First-principles data

At the optB86b-vdW on r²SCAN geometries level, Sc diffusing by the vacancy mechanism in MoN (space group #62) (substituting for Mo, with an Mo vacancy partner, cell setting b < c < a) (remark: not checked against measurements; the perfect host can distort, which makes this less sure; a structure wasn't relaxed in its final electronic state) shows a solute-vacancy binding energy (positive if they attract) of 0.35 eV.
At the PBEsol on rescaled r²SCAN geometries level, a free-standing 1.59 nm diameter [0001] nanowire of WC (space group P-6m2) (54 atoms per repeat, as W27C27) (remark: this method missed its lab check on elements' work functions) shows a work function of 5.17 eV.
At the HISS level, Mg on Sc's site in cubic Sc2O3 (space group Ia-3) (on the Sc site with 6 O neighbours at a mean 2.12 Å, net spin 1 μB at charge 0 and 0 μB at charge -1, in a metastable form at charge 0) (remark: the same atoms are lower as another defect; such values missed their lab check) shows an effective phonon energy (charge 0, along the 0/-1 configuration coordinate) of 43 meV, a relaxation energy (charge -1, from the geometry of charge 0) of 1.64 eV, a Huang Rhys factor (charge -1, from the geometry of charge 0) of 29, an effective phonon energy (charge -1, along the 0/-1 configuration coordinate) of 52 meV and an emission width at 0 K (electron capture at charge 0) of 0.69 eV.
According to RPBE at r²SCAN's lattice, the H_i–O_i complex in hexagonal La2O3 (space group #164) (charge +1, at a 6-fold site of O, C1 symmetry, local vibrational mode: the 2nd highest of 4, a bend or wag of H across its bond to O) has a harmonic wavenumber of 1111 cm-1.
At the rev-vdW-DF2//r²SCAN+rVV10 level, the reaction O-Fe(C5H5)* + H2 → O-FeH* + CpH (co-reactant's ligand exchange; following O-H* + FeCp2 → O-Fe(C5H5)* + CpH; the grafted Fe is bonded to one O and one OH of the surface) on α-cristobalite SiO2(101) with 4.9 single Si-OH groups per nm² (1.63 nm² supercell) (remark: not checked against measurements) shows an adsorption energy before reaction (negative if bound) of -0.02 eV, a reaction energy (from the separated reactants to the separated products) of 1.26 eV, a reaction energy (from the separated reactants to the adsorbed products, before desorption) of 0.24 eV and a desorption energy of the gaseous product of 1.02 eV.
According to HSE06 on r²SCAN geometries, a Ga atom (bonded to 4 O; 3.20 Å from the defect) at interstitial H (charge -1; as H on metal; nearest metals Ga at 1.6 Å, Ga at 2.3 Å, Ga at 2.6 Å, Ga at 3.0 Å and Ga at 3.2 Å) in non-crystalline Ga-Zn oxide of metal composition Ga:Zn = 5:1 (remark: such values missed their lab check; a learned potential made the glass; usually not the lowest form at this charge) has a quadrupole coupling C_Q of ⁷¹Ga of 21.0 MHz.
At the HSE06 level, a Si vacancy near the interface of SiO2 on relaxed Si0.25Ge0.75(001) (8.0 Å into the Si0.25Ge0.75 from interface 1, at a site bonded to 3 Ge + 1 Si) (remark: one site in one model; one charge is only metastable; includes a wider rearrangement of the stack; not converged with the cell's size; this method missed its lab check) shows a transition level above valence band of amorphous SiO2 (-3/-4) of 5.51 eV and a transition level below conduction band of amorphous SiO2 (-3/-4) of 1.96 eV.
At the DD-r²SCAN level, the Zn_Ga–Zn_Ga complex in beta-Ga2O3 (space group #12) (ground-state structure at each charge state q) (remark: its two charges lie on unlike sites or axes; not checked against measurements) shows a transition level above valence band (0/-1) of 1.69 eV, a pressure coefficient of the transition level's height above the valence band (0/-1) of -12 meV/GPa and a pressure coefficient of the transition level's depth below the conduction band (0/-1) of 57 meV/GPa.
According to r2SCAN, an ordered alloy formed by replacing 1 out of every 8 Ga atoms with Cd in GaAs (space group #216) (neutral Ga7CdAs8 supercell, space group F-43m, (111)[11-2] shear, all other stress components relaxed) has a strain energy (at 21% shear strain) of 74.9 meV/atom, a strain energy (at 24.5% shear strain) of 99.4 meV/atom, a strain energy (at 28% shear strain) of 125.9 meV/atom, a strain energy (at 31.5% shear strain) of 154.0 meV/atom, a strain energy (at 35% shear strain) of 183.2 meV/atom and a strain energy (at 38.5% shear strain) of 212.6 meV/atom.
At the harmonic transition-state theory on RPBE//rev-vdW-DF2 level, the reaction SiH3N(CH3)2* → N(CH3)2* + SiH3* on Si-terminated NiSi2(111) precovered with 3.5 N(CH3)2 per nm² (supercell area of 1.15 nm²) (remark: the layer rearranges into a higher form than its reference, and a lower one may exist; may be too fast, as any rise to the separated fragments isn't counted; the reactant is unbound in this method, so this means little) shows a log10 of the forward rate constant in s⁻¹ (200 °C) of -18.6, a log10 of the forward rate constant in s⁻¹ (300 °C) of -13.7 and a log10 of the forward rate constant in s⁻¹ (400 °C) of -10.3.
At the r²SCAN+rVV10//rev-vdW-DF2 level, AlH(CH3)2* → AlH(CH3)* + CH3* over IrAl(110) terminated by Al and Ir, F precoverage 9.8 nm⁻² (supercell area of 1.02 nm²) (remark: the same calculation in rev-vdW-DF2 missed its lab check on clean surfaces' barriers; the layer has a lower arrangement that the search missed; the saddle has no imaginary mode on a rigid slab; the surface itself rearranges; the layer rearranges into a higher form than its reference, and a lower one may exist; the search may have missed a lower arrangement of the layer; may include a further rebuilding of the surface; the clean surface was searched harder than the layer; the clean surface's value is doubtful) shows an energy of the transition state less that on the clean surface, both relative to the gas of -1.49 eV.
According to HSE06 on r²SCAN geometries, a Ga atom (neighbours O at 1.83, 1.88 and 1.94 Å; H at 1.56 Å; nearest metal Zn at 3.02 Å; 1.56 Å from the defect) at an O vacancy with one H 2.7 Å away (charge -1; as H on metal; the missing O was bonded to 1 Ga and 2 Zn; the metals nearest to the vacant site are Ga at 1.4 Å, Zn at 1.8 Å, Ga at 2.9 Å, Zn at 3.4 Å and Ga at 3.7 Å) in low-density non-crystalline InGaZnO4 (mass density 5.53 g/cm³) (remark: such values missed their lab check; a learned potential made the glass; metals trap two of the electrons, and in HSE06 such forms are almost never as stable as charge +1) has a quadrupole coupling C_Q of ⁷¹Ga of 34.4 MHz and a field-gradient asymmetry η of 0.56.
At the DD-PBE0 on HSE06 geometries level, vanadium replacing Hf in m-HfO2 (charge -1, spin 1, about C1 symmetry, nucleus: O with 1 V at 2.02 Å and 2 Hf at 2.02 to 2.10 Å, 2.02 Å from the atom with the most spin) shows an isotropic ¹⁷O hyperfine coupling a of 1.15 MHz, an axial ¹⁷O hyperfine coupling b (A∥ = a + 2b) of -1.17 MHz, a quadrupole coupling eQVzz/h of ¹⁷O of -1.39 MHz and a net spin on the atom (in its Voronoi cell) of 0.014 electrons.
According to G0W0@ωB97X-D3(BJ)//ωB97X-D3(BJ), gaseous [AlI3]2 (name: aluminium triiodide dimer) (remark: not checked against measurements) has a binding energy of occupied level 8 (counted from the highest, with levels of like energy grouped) of 11.6 eV, a binding energy of occupied level 9 (counted from the highest, with levels of like energy grouped) of 12.3 eV, a binding energy of occupied level 10 (counted from the highest, with levels of like energy grouped) of 12.6 eV, a binding energy of occupied level 11 (counted from the highest, with levels of like energy grouped) of 14.6 eV, a binding energy of occupied level 12 (counted from the highest, with levels of like energy grouped) of 21.1 eV and a binding energy of occupied level 13 (counted from the highest, with levels of like energy grouped) of 22.1 eV.
At the optB88-vdW//rev-vdW-DF2 level, RuCl4 adsorbed on Ru/Si-terminated CsCl-type RuSi(110) precovered with 14.4 Si per nm² (0.97 nm² cell) (remark: the same calculation in rev-vdW-DF2 missed its lab check on clean surfaces) shows an adsorption energy (negative if bound) of -4.23 eV and a change in adsorption energy from the clean surface (positive if weaker) of 0.04 eV.
At the HISS level, the Ti interstitial near the SiO2/Si(001) interface (model 2) (1.0 Å into the Si from interface 1, bonded to 3 O + 1 Si at charge +2, bonded to 3 O + 1 Si at charge -1) (remark: one site in one model; one charge is only metastable) shows a transition level above valence band of Si (+1/0) of 1.53 eV.
At the transition-state theory with Eckart tunneling on PW6B95-D3(BJ)//ωB97X-D3(BJ) level, the gas-phase protolysis Hf(N(CH3)2)3Cp + HI → Hf(N(CH3)2)3I + CpH (remark: the same calculation in ωB97M-V missed its lab check on rates; a far lower saddle may exist) shows a log10 of the rate constant in cm³ molecule⁻¹ s⁻¹ (100 °C, high-pressure limit) of -29.6, a log10 of the rate constant in cm³ molecule⁻¹ s⁻¹ (200 °C, high-pressure limit) of -26.3, a log10 of the rate constant in cm³ molecule⁻¹ s⁻¹ (300 °C, high-pressure limit) of -24.1 and a log10 of the rate constant in cm³ molecule⁻¹ s⁻¹ (400 °C, high-pressure limit) of -22.6.
According to HSE06 on r²SCAN geometries, an O atom (bonded to 2 Ga and 1 Zn; 2.93 Å from the defect) at interstitial H (charge -1; as a hydroxyl; nearest metals Zn at 2.4 Å, Ga at 2.5 Å, Ga at 2.6 Å, Zn at 2.6 Å and Ga at 2.9 Å) in non-crystalline Ga-Zn oxide of metal composition Ga:Zn = 1:1 (remark: such values missed their lab check; a learned potential made the glass; metals trap two of the electrons) has a quadrupole coupling C_Q of ¹⁷O of 5.04 MHz.
According to optB88-vdW//rev-vdW-DF2, Ti(CH3NCH2)(N(CH3)2)3 on the Si/Ti-terminated Ti5Si3(0001) surface (remark: the same calculation in rev-vdW-DF2 missed its lab check; the program warned about an electronic state; some starts fell apart, so it may be short-lived) has a formation energy (against Ti(s), CH4(g), NH3(g) and H2(g)) of 2.39 eV.
According to rev-vdW-DF2, the reaction OH* → H* + O* on Al/Cu-terminated η2-CuAl(001) (axes b < c < a) has a O-H distance in the transition state (breaking bond) of 1.45 Å, a magnitude of the transition state's imaginary frequency (rigid slab) of 1312 cm-1, a net Bader charge on the adsorbate in the transition state of -1.50 e and a zero-point correction to the forward barrier of -0.19 eV.
According to HSE06, Hf on In's site next to Zn on In's site in bixbyite In2O3 (space group Ia-3) (charge +1, spin 1/2, on the In site with 6 O at a mean 2.19 Å and the In site with 6 O at a mean 2.19 Å, about C1 symmetry, nucleus: In with 6 O at 2.12 to 2.43 Å, 2.43 Å from the atom with the most spin) (remark: a lower, rearranged state exists; the isotropic part lacks core polarization) has a principal ¹¹⁵In hyperfine value (smallest in size) of -178 MHz, a principal ¹¹⁵In hyperfine value (middle in size) of -183 MHz and a principal ¹¹⁵In hyperfine value (largest in size) of -185 MHz.
At the RPBE on rescaled r²SCAN geometries level, a free-standing 1.91 nm thick (110) film of ZrSi2 (space group Cmcm) (32 atomic layers, both faces Si-terminated and cut 0.37 Å above the next Si layer, 300 K, current along [1-10]) (remark: not checked against measurements) shows a ballistic conductance per width of 3.88 G₀/nm, a ballistic conductance per cross-sectional area of 0.156 ×10¹⁵ S/m², a ratio to the bulk's ballistic conductance per area of 0.674 and a ratio to the bulk's conductivity (at the same constant relaxation time) of 0.381.
At the harmonic transition-state theory on RPBE//rev-vdW-DF2 level, SiH(CH3)3* → Si(CH3)3* + H* on Ir(111) with 2.5 Me-amd per nm² (1.61 nm² cell, Me-amd: N,N'-dimethylacetamidinate) (remark: the path may rise further; only an estimate, as no saddle converged; may be too fast, as any rise to the separated fragments isn't counted) shows a log10 of the reaction probability per collision from the gas (300 °C, if the layer doesn't block it) of -9.0.
At the ωB97M(2) with measured sublimation enthalpies and rev-vdW-DF2's formation energy of the solid level, the reaction CoCp2(g) + 2 SiH3N(CH3)2(g) → CoSi2(s) + 2 CH3NCH2(g) + 5 C2H2(g) + 4 H2(g) (remark: the same calculation in ωB97M-V missed its lab check) shows a reaction enthalpy at 298 K of 11.35 eV.
According to LC-ωPBE-D3(BJ)/SMD//B3LYP-D4, the aqueous oxidation of the Si-As bond of SiF3-AsH2 (a cluster model of arsenic-doped silicon) by HO2⁻ (explicit solvation by 3 extra waters, 1 molar etchant, oxidation in more than one elementary step) (remark: this method missed its lab check; the change with temperature is unreliable) has a log10 of the Eyring rate per bond in s⁻¹ (80 °C, 1 mol/L of etchant) of 3.2.
According to DD-RSH-CAM, an Au_Mo center in 2H-MoS2 (remark: spin-orbit coupling matters here, and is left out; less sure for a partly filled d or f shell; a charge may not be stable; a lower state may be missing) has a transition level below conduction band (-1/-2) of 0.12 eV.
At the r2SCAN level, H_i in a-HfO2/a-SiO2 between (001)-oriented TiN electrodes with an O excess of 1.7 nm⁻² (4.0 Å from the electrode's outer plane at interface 1 (with the amorphous HfO2), in the amorphous HfO2, 8.6×10¹³ per cm²) (remark: one site in one model; includes a wider rearrangement of the stack; another form of the defect shifts it differently; only its sign was checked against measurements) shows a shift of the electron barrier (positive if the effective work function rises) of 0.00 eV.
According to HSE06, Au on Si's site in 4H-SiC (space group P63mc) (4H polytype, charge +1, spin 1, on the hexagonal site of Si, about Cs symmetry, nucleus: C with 3 Si at 1.86 Å and 1 Au at 2.14 Å, with the most spin) (remark: the ground state is unsure) has a principal ¹³C hyperfine value (smallest in size) of 3.24 MHz, a principal ¹³C hyperfine value (middle in size) of 6.77 MHz, a principal ¹³C hyperfine value (largest in size) of 56.8 MHz and a core-polarization part of the isotropic ¹³C hyperfine coupling of -21.4 MHz.
According to LAK on r²SCAN geometries, an O atom (bonded to 3 In and 1 Zn; 2.50 Å from the defect) at an O vacancy (charge 0; the missing O was bonded to 2 In and 2 Zn; nearest metals Zn at 1.6 Å, Zn at 1.8 Å, In at 1.8 Å, In at 2.5 Å and Zn at 3.7 Å) in amorphous 3:1:1 indium-gallium-zinc oxide (remark: such values missed their lab check; a learned potential made the glass) has a quadrupole coupling C_Q of ¹⁷O of -2.18 MHz.
According to r²SCAN with semicore states, an O atom (bonded to 3 In and 1 Zn at 2.11 to 2.22 Å) in non-crystalline In-Zn oxide of metal composition In:Zn = 2:1 (quenched structure 7, no defects) (remark: such values missed their lab check; a learned potential made the glass) has a quadrupole coupling C_Q of ¹⁷O of 2.84 MHz.
According to LAK on r²SCAN geometries, an O atom (bonded to 3 In and 1 Ga; 3.31 Å from the defect) at interstitial H (charge +1; as a hydroxyl; nearest metals Ga at 2.4 Å, In at 2.6 Å, Ga at 2.9 Å, In at 2.9 Å and In at 3.1 Å) in non-crystalline In-Ga oxide of metal composition In:Ga = 2:1 (remark: such values missed their lab check; a learned potential made the glass; the sign means little, as η is near 1) has a quadrupole coupling C_Q of ¹⁷O of -2.08 MHz.
At the DLPNO-CCSD(T)/CBS//B3LYP-D4 plus ωB97M-V/SMD solvation with no outer waters level, WO2(OH)2(H2O)2 + C7H6O3 = WO(C7H4O3)(OH)2(H2O) + 2 H2O (aqueous) (ligand, in any protonation state: salicylate) (remark: not checked against measurements, and ωB97M-V/SMD's mean absolute error on binding constants is 9.3 log units) shows a log10 of the equilibrium constant at 25 °C of -0.8.